Relaxed structures from a DFT study of B on Ga's site at the perfect screw dislocation in GaAs (F-43m)

They can include metastable forms and reference structures, such as a clean host or a free molecule. Learned potentials proposed many of the starting structures, and made any amorphous part.

The defect in the dipole's cell (As288BGa287, charge +2), relaxed in r2SCAN:
576
Lattice="21.2493 -19.6576 2.0034 20.655 19.6576 -2.0062 0 0 16.0337" pbc="T T T"
Ga 30.105 10.228 -0.979
As 27.777 9.453 -0.753
Ga 13.837 6.888 -0.675
As 13.84 9.344 -0.744
Ga 16.153 10.178 -0.595
Ga 23.123 10.255 -0.566
As 16.15 12.636 -0.559
Ga 25.431 13.553 -0.594
As 18.508 6.126 -0.503
As 25.471 6.142 -0.543
Ga 20.814 6.969 -0.486
As 20.808 9.421 -0.528
As 23.116 12.711 -0.506
Ga 18.461 13.475 -0.472
Ga 18.537 3.675 -0.358
As 18.435 15.929 -0.323
Ga 20.739 16.781 -0.295
Ga 16.437 0.381 -0.041
Ga 40.726 0.4 0.029
Ga 23.307 0.458 -0.033
As 20.66 19.23 -0.03
Ga 5.793 0.478 0.112
As 27.674 -0.318 0.226
As 25.707 -3.658 0.398
Ga 14.128 -2.955 0.383
As 5.691 2.918 0.386
Ga 36.005 3.624 0.411
Ga 28.008 -2.806 0.539
As 33.674 2.761 0.561
Ga 8.006 3.69 0.622
As 11.858 -3.885 0.693
As 8.01 6.157 0.737
As 30.393 -6.937 0.848
Ga 11.814 -6.3 0.769
Ga 31.27 6.917 0.888
As 10.332 9.401 0.987
As 31.28 9.38 0.971
As 9.462 -6.976 1.116
Ga 10.329 6.936 1.066
Ga 32.698 -6.136 1.199
As 28.922 6.157 1.205
Ga 12.661 10.174 1.209
As 32.667 -3.63 1.293
As 12.729 2.782 1.332
Ga 28.833 3.708 1.277
Ga 26.613 10.275 1.289
As 15.016 6.091 1.375
As 17.321 9.38 1.426
As 24.297 9.443 1.421
As 26.617 12.735 1.362
Ga 14.977 13.453 1.428
Ga 7.044 -2.772 1.527
Ga 15.03 3.633 1.522
As 21.985 6.159 1.526
Ga 17.328 6.924 1.476
Ga 24.297 6.989 1.45
Ga 19.633 10.218 1.476
As 19.623 12.672 1.527
Ga 21.935 13.51 1.522
As 4.742 -3.646 1.584
Ga 35.012 -2.917 1.587
As 26.607 2.652 1.619
As 10.719 -0.571 1.662
As 19.708 2.851 1.682
Ga 22.002 3.708 1.666
As 21.9 15.963 1.68
As 34.834 -0.47 1.918
Ga 12.953 0.367 1.92
B 26.62 0.514 1.884
As 17.518 -0.453 2.026
As 24.638 -0.278 1.972
Ga 2.286 0.435 2.004
Ga 19.81 0.406 1.973
Ga 37.192 0.379 2.012
As 6.962 -0.338 2.095
As 20.01 -16.807 2.289
Ga 22.316 -15.955 2.306
As 22.245 -3.641 2.292
Ga 17.576 -2.904 2.276
Ga 24.554 -2.766 2.325
As 22.287 -13.501 2.443
As 19.945 -6.966 2.443
Ga 22.259 -6.112 2.449
As 15.275 -3.755 2.404
As 37.165 2.819 2.376
Ga 4.538 3.725 2.407
Ga 17.639 -12.733 2.484
Ga 24.599 -12.667 2.519
As 17.631 -10.274 2.538
Ga 19.947 -9.429 2.491
Ga 15.281 -6.21 2.537
As 15.316 -13.574 2.577
As 24.593 -10.207 2.551
As 26.906 -6.911 2.617
As 29.247 -3.631 2.648
Ga 10.616 -2.918 2.612
Ga 26.906 -9.372 2.687
As 9.178 3.008 2.724
Ga 32.534 3.641 2.71
Ga 12.96 -9.49 2.751
As 12.968 -7.039 2.769
Ga 29.234 -6.121 2.809
As 32.478 6.097 2.819
Ga 30.11 10.235 3.027
Ga 9.08 0.603 3.069
As 11.522 6.107 3.138
As 33.913 -7.025 3.193
Ga 8.29 -6.105 3.184
As 30.157 3.012 3.199
Ga 11.526 3.638 3.232
Ga 13.838 6.916 3.336
Ga 27.773 6.983 3.252
As 13.829 9.38 3.264
As 27.785 9.44 3.256
As 8.318 -3.636 3.36
Ga 31.533 -2.936 3.386
As 25.475 6.135 3.427
Ga 16.148 10.19 3.411
Ga 23.119 10.247 3.439
As 16.141 12.649 3.446
Ga 25.426 13.545 3.405
As 18.5 6.114 3.504
Ga 20.808 6.96 3.52
As 20.804 9.413 3.478
As 23.113 12.702 3.499
Ga 18.454 13.484 3.537
As 36.21 -3.746 3.566
Ga 3.546 -2.838 3.647
As 16.219 2.81 3.586
Ga 18.525 3.66 3.649
Ga 25.471 3.677 3.573
Ga 38.518 -2.903 3.696
As 27.624 -0.287 3.719
As 23.165 2.891 3.694
As 18.423 15.94 3.685
Ga 20.729 16.789 3.717
Ga 29.778 0.74 3.761
As 38.444 -0.452 3.945
Ga 23.311 0.452 3.927
As 3.389 -0.399 3.99
As 21.021 -0.418 3.973
Ga 16.276 0.371 3.969
Ga 40.746 0.403 3.998
As 20.637 19.238 3.99
As 13.948 -0.484 4.071
Ga 5.658 0.434 4.075
Ga 33.869 0.407 4.081
As 23.483 -16.775 4.286
Ga 18.832 -15.996 4.321
As 18.75 -3.721 4.292
Ga 21.048 -2.864 4.262
Ga 18.769 -6.176 4.439
As 25.658 -3.648 4.407
Ga 14.083 -2.928 4.389
As 5.712 2.902 4.395
Ga 36.003 3.645 4.447
As 18.803 -13.541 4.468
As 25.763 -13.478 4.53
Ga 21.118 -12.698 4.455
As 21.106 -10.24 4.498
Ga 23.42 -9.404 4.537
As 16.459 -7.019 4.525
As 23.408 -6.942 4.481
Ga 27.937 -2.799 4.461
As 31.641 -0.593 4.503
Ga 14.154 -12.759 4.63
Ga 16.463 -9.473 4.559
Ga 25.721 -6.118 4.578
As 33.686 2.807 4.641
Ga 28.076 -12.663 4.703
As 14.147 -10.311 4.704
As 28.075 -10.208 4.712
As 11.749 -3.668 4.677
Ga 8 3.827 4.683
Ga 11.761 -6.153 4.768
As 7.988 6.25 4.761
Ga 30.401 -9.437 4.944
As 30.41 -6.977 4.866
Ga 31.293 6.939 4.897
As 10.337 9.408 5.001
As 31.291 9.396 4.974
As 9.453 -6.959 5.129
Ga 10.334 6.948 5.075
Ga 32.762 -6.308 5.197
As 28.966 6.165 5.223
As 32.803 -3.883 5.291
Ga 12.664 10.175 5.252
Ga 26.603 10.276 5.285
As 12.722 2.734 5.371
Ga 28.927 3.717 5.365
As 15.01 6.074 5.379
Ga 24.299 6.968 5.444
As 17.319 9.377 5.429
As 24.295 9.427 5.419
As 26.602 12.729 5.367
Ga 7.063 -2.815 5.5
Ga 15.028 3.608 5.537
As 21.983 6.155 5.531
Ga 17.323 6.917 5.484
Ga 19.632 10.218 5.481
As 19.626 12.675 5.529
Ga 14.981 13.442 5.452
Ga 21.94 13.516 5.526
As 4.747 -3.661 5.584
Ga 35.078 -2.952 5.594
As 26.623 2.918 5.609
Ga 9.045 0.55 5.676
As 19.705 2.851 5.686
Ga 21.997 3.707 5.679
As 21.91 15.972 5.681
As 35.128 -0.499 5.933
Ga 19.817 0.404 5.931
Ga 26.638 0.483 5.879
As 17.528 -0.458 5.964
As 6.835 -0.395 6.026
As 24.379 -0.395 6.008
Ga 2.28 0.436 6.047
Ga 37.38 0.383 6.015
Ga 12.859 0.327 6.133
As 20.008 -16.808 6.29
Ga 22.314 -15.961 6.307
As 22.197 -3.688 6.311
Ga 17.569 -2.905 6.268
As 22.288 -13.506 6.448
As 15.27 -3.759 6.382
Ga 24.491 -2.835 6.366
As 37.201 2.816 6.381
Ga 4.534 3.725 6.388
Ga 17.638 -12.729 6.498
Ga 24.6 -12.668 6.527
Ga 19.939 -9.438 6.503
As 19.926 -6.983 6.457
Ga 15.282 -6.213 6.53
Ga 22.235 -6.144 6.465
As 15.319 -13.561 6.603
As 17.625 -10.275 6.552
As 24.588 -10.212 6.557
As 26.895 -6.936 6.619
As 29.21 -3.65 6.601
Ga 12.965 -9.481 6.725
Ga 26.906 -9.398 6.688
As 12.964 -7.028 6.715
As 9.173 2.864 6.657
Ga 29.21 -6.123 6.788
Ga 10.614 -3.019 6.824
Ga 32.435 3.657 6.777
As 32.466 6.113 6.843
As 31.677 -0.64 7.037
Ga 30.108 10.235 7.035
As 10.705 -0.593 7.084
As 11.507 6.101 7.145
Ga 8.269 -6.114 7.201
Ga 31.557 -3.071 7.197
Ga 11.481 3.636 7.209
Ga 27.766 7.02 7.245
As 27.778 9.463 7.25
As 33.913 -7.027 7.267
As 30.129 2.858 7.313
Ga 13.838 6.886 7.343
As 13.84 9.341 7.274
As 8.275 -3.657 7.398
Ga 16.153 10.176 7.422
Ga 23.124 10.252 7.44
Ga 25.43 13.555 7.415
As 18.509 6.124 7.512
As 25.462 6.183 7.454
Ga 20.816 6.968 7.528
As 20.808 9.421 7.486
As 16.15 12.634 7.459
As 23.116 12.709 7.505
Ga 18.461 13.474 7.546
As 36.218 -3.76 7.605
Ga 3.561 -2.828 7.648
As 16.241 2.816 7.602
Ga 25.464 3.737 7.621
Ga 38.519 -2.908 7.72
As 23.167 2.891 7.701
Ga 18.535 3.672 7.658
As 18.436 15.929 7.695
Ga 20.74 16.78 7.724
As 27.773 -0.395 7.95
Ga 33.842 0.339 7.883
As 38.456 -0.46 8.011
As 3.484 -0.385 8.003
As 20.925 -0.421 8.003
Ga 16.446 0.381 7.966
Ga 23.204 0.446 7.969
Ga 40.74 0.401 8.037
As 20.658 19.23 7.989
As 14.202 -0.504 8.054
Ga 5.791 0.479 8.129
As 23.476 -16.771 8.296
Ga 18.848 -15.986 8.332
As 18.721 -3.721 8.302
Ga 21.018 -2.87 8.276
Ga 29.971 0.555 8.331
Ga 18.752 -6.176 8.45
As 25.69 -3.664 8.416
Ga 14.13 -2.954 8.397
As 5.69 2.919 8.402
Ga 35.994 3.621 8.438
As 18.812 -13.536 8.475
As 25.765 -13.476 8.54
Ga 21.124 -12.697 8.461
As 21.108 -10.243 8.505
Ga 23.421 -9.408 8.547
As 16.442 -7.013 8.536
As 23.407 -6.953 8.49
Ga 27.996 -2.816 8.501
Ga 14.14 -12.739 8.646
Ga 16.452 -9.469 8.57
Ga 25.718 -6.121 8.582
As 33.682 2.744 8.606
Ga 8.006 3.69 8.639
Ga 28.072 -12.64 8.747
As 14.128 -10.28 8.714
As 28.074 -10.188 8.737
As 11.86 -3.883 8.707
Ga 11.816 -6.297 8.784
As 8.009 6.158 8.754
As 30.399 -6.948 8.864
Ga 31.288 6.971 8.908
Ga 30.405 -9.419 8.954
As 10.329 9.405 9.01
As 31.295 9.421 8.99
As 9.464 -6.97 9.129
Ga 10.326 6.938 9.086
Ga 32.715 -6.181 9.224
As 28.945 6.257 9.218
Ga 12.664 10.162 9.234
As 32.713 -3.699 9.32
Ga 28.946 3.839 9.286
Ga 26.612 10.289 9.295
As 12.73 2.783 9.351
As 15.018 6.091 9.394
As 17.323 9.379 9.444
As 24.295 9.457 9.434
As 26.618 12.745 9.372
Ga 7.043 -2.771 9.541
Ga 15.032 3.632 9.54
As 21.985 6.161 9.542
Ga 17.331 6.922 9.494
Ga 24.291 7.007 9.464
Ga 19.635 10.218 9.493
As 19.623 12.672 9.545
Ga 14.979 13.442 9.451
Ga 21.937 13.506 9.539
As 4.741 -3.644 9.598
Ga 35.042 -2.938 9.603
As 26.664 2.912 9.601
As 10.724 -0.569 9.678
As 19.706 2.853 9.701
Ga 22 3.709 9.684
As 21.899 15.96 9.699
As 34.928 -0.489 9.92
Ga 12.961 0.368 9.937
Ga 26.607 0.451 9.923
As 17.508 -0.453 10.047
As 24.349 -0.398 10.008
Ga 2.284 0.435 10.022
Ga 19.793 0.409 9.998
Ga 37.249 0.378 10.02
As 6.961 -0.337 10.111
As 20.015 -16.807 10.303
Ga 22.319 -15.954 10.322
As 22.193 -3.694 10.31
Ga 17.573 -2.903 10.296
As 15.274 -3.75 10.421
Ga 24.488 -2.84 10.351
As 37.184 2.818 10.388
Ga 4.538 3.727 10.424
As 22.287 -13.5 10.459
Ga 17.636 -12.738 10.503
Ga 24.599 -12.667 10.536
Ga 19.937 -9.444 10.508
As 19.922 -6.988 10.46
Ga 22.23 -6.148 10.467
As 15.317 -13.577 10.599
As 17.623 -10.282 10.556
As 24.592 -10.207 10.567
As 26.906 -6.911 10.629
Ga 15.285 -6.202 10.554
As 29.256 -3.628 10.637
Ga 10.619 -2.914 10.628
Ga 26.904 -9.37 10.702
As 9.178 3.009 10.741
Ga 32.484 3.661 10.728
Ga 12.972 -9.47 10.769
As 12.974 -7.023 10.786
Ga 29.231 -6.104 10.809
As 32.484 6.118 10.834
Ga 30.014 0.623 10.915
Ga 30.114 10.259 11.045
Ga 9.082 0.603 11.085
As 33.917 -7.043 11.226
Ga 8.292 -6.098 11.198
As 30.135 3.027 11.239
Ga 11.525 3.638 11.249
As 11.522 6.108 11.156
Ga 27.766 7.042 11.26
As 13.83 9.377 11.29
As 27.781 9.485 11.272
As 8.32 -3.63 11.375
Ga 31.561 -2.951 11.357
Ga 13.84 6.914 11.356
Ga 16.15 10.188 11.431
Ga 25.429 13.543 11.424
As 18.503 6.114 11.523
As 25.464 6.196 11.46
Ga 20.811 6.962 11.537
As 20.806 9.415 11.496
Ga 23.122 10.246 11.462
As 16.141 12.646 11.47
As 23.115 12.701 11.518
As 36.217 -3.758 11.594
As 16.22 2.811 11.606
Ga 25.469 3.748 11.573
Ga 18.454 13.482 11.557
Ga 38.521 -2.908 11.719
Ga 3.546 -2.84 11.665
As 23.178 2.895 11.705
Ga 18.526 3.66 11.67
As 18.421 15.938 11.71
Ga 20.727 16.786 11.737
As 27.92 -0.324 11.945
As 38.451 -0.456 11.975
As 3.387 -0.4 12.009
As 20.972 -0.422 12.025
Ga 16.281 0.374 11.997
Ga 33.942 0.377 12.046
Ga 40.751 0.401 12.025
Ga 23.242 0.45 11.984
As 20.634 19.235 12.017
As 13.952 -0.481 12.093
Ga 5.657 0.434 12.092
As 31.709 -0.578 12.222
As 23.484 -16.774 12.303
Ga 18.843 -15.993 12.337
As 18.743 -3.724 12.315
Ga 21.04 -2.871 12.287
As 25.69 -3.643 12.411
Ga 14.087 -2.924 12.409
As 5.712 2.903 12.412
As 18.808 -13.539 12.485
As 25.763 -13.477 12.547
Ga 21.122 -12.696 12.473
As 21.108 -10.24 12.515
As 16.458 -7.017 12.544
As 23.409 -6.944 12.495
Ga 18.766 -6.177 12.459
Ga 27.982 -2.766 12.471
Ga 36.017 3.649 12.452
Ga 14.158 -12.75 12.646
Ga 16.465 -9.47 12.577
Ga 23.421 -9.403 12.554
Ga 25.721 -6.106 12.585
As 33.709 2.791 12.607
Ga 28.076 -12.66 12.72
As 14.152 -10.302 12.722
As 28.074 -10.205 12.728
As 11.752 -3.659 12.696
Ga 8 3.828 12.7
Ga 11.765 -6.142 12.786
As 7.988 6.251 12.777
As 30.396 -6.954 12.886
Ga 31.291 6.963 12.896
Ga 30.394 -9.419 12.963
As 10.334 9.416 13.016
As 31.294 9.415 12.99
As 9.456 -6.94 13.147
Ga 10.332 6.953 13.09
Ga 32.753 -6.307 13.22
As 28.953 6.231 13.224
As 32.79 -3.886 13.297
Ga 28.911 3.801 13.263
Ga 12.66 10.183 13.274
Ga 26.602 10.281 13.315
As 12.722 2.733 13.388
As 15.011 6.073 13.398
As 17.321 9.376 13.448
As 26.603 12.732 13.392
Ga 7.064 -2.815 13.517
Ga 17.324 6.917 13.502
Ga 24.298 6.975 13.486
As 24.295 9.434 13.453
Ga 19.635 10.217 13.5
As 19.628 12.674 13.548
Ga 14.975 13.446 13.473
Ga 21.943 13.514 13.545
As 4.749 -3.662 13.601
Ga 35.064 -2.966 13.612
As 26.637 2.943 13.599
Ga 15.028 3.608 13.556
As 21.983 6.16 13.552
Ga 9.045 0.55 13.692
As 19.712 2.852 13.708
Ga 22.003 3.713 13.682
As 21.912 15.97 13.7
Ga 26.709 0.513 13.917
As 17.53 -0.455 14.003
As 35.119 -0.509 13.956
As 6.836 -0.395 14.042
As 24.44 -0.385 14.013
Ga 19.818 0.407 13.988
Ga 37.375 0.379 14.046
Ga 2.278 0.434 14.069
Ga 12.858 0.327 14.153
As 20.013 -16.809 14.308
Ga 22.317 -15.961 14.326
As 22.216 -3.679 14.328
Ga 17.573 -2.903 14.293
As 15.274 -3.756 14.404
Ga 24.52 -2.833 14.364
As 37.204 2.815 14.392
Ga 4.535 3.724 14.406
As 22.29 -13.505 14.467
Ga 17.644 -12.725 14.513
Ga 24.601 -12.666 14.546
Ga 19.944 -9.433 14.52
As 19.933 -6.977 14.474
Ga 15.286 -6.208 14.55
Ga 22.243 -6.136 14.477
As 15.327 -13.557 14.615
As 17.63 -10.271 14.57
As 24.589 -10.209 14.575
As 26.892 -6.931 14.63
As 29.182 -3.618 14.633
Ga 12.969 -9.471 14.74
Ga 26.906 -9.394 14.704
As 12.967 -7.02 14.733
As 9.172 2.864 14.673
Ga 32.509 3.668 14.709
Ga 29.197 -6.101 14.817
Ga 10.614 -3.017 14.843
As 31.633 -0.601 14.759
As 32.464 6.118 14.839
As 10.703 -0.593 15.103
Ga 8.27 -6.111 15.223
Ga 31.519 -3.032 15.165
As 30.115 3.025 15.247
Ga 11.48 3.637 15.224
As 11.507 6.101 15.158
As 33.905 -7.016 15.291
Ga 27.761 7.009 15.273
As 8.276 -3.655 15.418
Ga 29.721 0.688 15.47
As 36.201 -3.755 15.63
As 16.242 2.816 15.62
Ga 25.473 3.677 15.637
Ga 38.507 -2.908 15.741
Ga 3.563 -2.83 15.666
As 23.166 2.892 15.711
Ga 33.793 0.367 15.867
As 38.435 -0.461 16.048
As 3.487 -0.387 16.021
As 21.001 -0.408 16.038
As 14.196 -0.505 16.076
As 23.476 -16.772 16.316
Ga 18.852 -15.985 16.348
As 18.74 -3.712 16.321
Ga 21.041 -2.857 16.294
As 18.815 -13.534 16.492
Ga 21.127 -12.694 16.479
As 21.113 -10.238 16.523
As 23.414 -6.943 16.506
Ga 18.763 -6.168 16.468
As 25.766 -13.476 16.558
Ga 16.457 -9.464 16.587
Ga 23.424 -9.402 16.565
As 16.45 -7.008 16.554
Ga 25.726 -6.12 16.599
Ga 14.145 -12.734 16.655
As 14.13 -10.277 16.729
Ga 28.073 -12.638 16.764
As 28.075 -10.185 16.754
Ga 30.404 -9.413 16.971
